Calculated properties

With DFT-LDA, we obtain for TiPtCu [P-6m2] a computed band gap E_g of 0.00 eV.

With PBEsol+DMFT, we obtain for HfRh2Ni [P4/mmm] a computed band gap E_g of 0.00 eV.

With PBE0, we obtain for InGaAlBSb4 [I-4] a computed band gap E_g of 1.57 eV.

With HSE06 hybrid DFT, we obtain for AlGe2Sb [I-42d] a computed band gap E_g of 0.79 eV.

Calculations on Sr2OS [R-3m] with HSEsol yield a computed band gap E_g of 3.26 eV.

Calculations on MgHgTe2 [I-42d] (under 1 GPa) with HSE06 hybrid DFT yield a computed band gap E_g of 1.67 eV.

Calculations on SnGeSi4 [Imm2] (at 1 GPa) with HSE06 hybrid DFT yield a computed band gap E_g of 0.86 eV.

With DD-r2SCANH, we obtain for LiCd2AlSe4 [I-4] (under 4 GPa) a computed band gap E_g of 3.49 eV.